DFT-r2SCAN gives a (10-1)-oriented surface of BaCuTe2 (barium copper telluride) (No. 14) a surface energy of 0.27 J/m².

DFT-r2SCAN gives Sc5AsS4 (010) (No. 71) a surface energy of 0.65 J/m².

DFT-r2SCAN gives BeAl2SiN4 (111) (No. 121) (remark: may be polar) a surface energy of 3.26 J/m².

r²SCAN+rVV10 predicts that a (001)-oriented surface of Pr3CuSi3 (praseodymium copper silicide) (No. 44) has a surface energy of 0.87 J/m².

DFT-r2SCAN gives the (110) surface of Hf4FeBi2 (I4/mcm) a surface energy of 0.80 J/m².

DFT-r2SCAN predicts that a (12-2)-oriented surface of W2Al3Ge (tungsten aluminum germanide) (No. 1) has a surface energy of 1.90 J/m².

r²SCAN+rVV10 gives Zn4TeSe3 (100) (No. 215) a surface energy of 0.65 J/m².

DFT-r2SCAN predicts that a (110)-oriented surface of NaGdI4 (sodium gadolinium iodide) (No. 13) has a surface energy of 0.13 J/m².

r²SCAN+rVV10 predicts that the (201) surface of Zr2TaGe2 (P4/mbm) has a surface energy of 2.24 J/m².

DFT-r2SCAN predicts that the (103) surface of Hf2Ni2Pd (I4/mmm) (no spin) has a surface energy of 2.03 J/m².

DFT-r2SCAN predicts that a (130)-oriented surface of RbRuS2 (rubidium ruthenium sulfide) (No. 15) has a surface energy of 0.23 J/m².

DFT-r2SCAN predicts that the (100) surface of Mg2TiIr3 (Cmmm) has a surface energy of 2.28 J/m².

r²SCAN+rVV10 predicts that the (100) surface of BaCdSe2 (Pnma) has a surface energy of 0.64 J/m².

DFT-r2SCAN gives a (101)-oriented surface of VCoSi (vanadium cobalt silicide) (No. 62) a surface energy of 2.67 J/m².

DFT-r2SCAN gives Pb16Zn4Ti3SnNb8O48 (11-1) (No. 8) (remark: perhaps lowered by a distortion) a surface energy of 1.35 J/m².

DFT-r2SCAN gives KNaLaNbO5 (111) (No. 129) a surface energy of 0.69 J/m².

r²SCAN+rVV10 predicts that the (112) surface of KCd2Sb2 (P4/nmm) (remark: perhaps lowered by a distortion) has a surface energy of 0.50 J/m².

r²SCAN+rVV10 predicts that the (112) surface of Li2HgSiSe4 (I-42m) has a surface energy of 0.52 J/m².

DFT-r2SCAN predicts that intermetallic Th2Cu2Tl (041) (No. 65) has a surface energy of 1.16 J/m².

DFT-r2SCAN predicts that intermetallic Mn5Ga (131) (No. 65) has a surface energy of 1.43 J/m².

r²SCAN+U predicts that a (10-13)-oriented surface of Zn2Mo3O8 (zinc molybdenum oxide) (No. 186) (remark: may be polar) has a surface energy of 1.30 J/m².

DFT-PBEsol predicts that a (001)-oriented surface of Ti3B2 (titanium boride) (No. 127) has a surface energy of 2.83 J/m².

DFT-r2SCAN gives intermetallic DyPdCu4 (331) (No. 216) a surface energy of 1.68 J/m².

DFT-r2SCAN gives a (110)-oriented surface of Sc2Co5B4 (scandium cobalt boride) (No. 55) a surface energy of 2.26 J/m².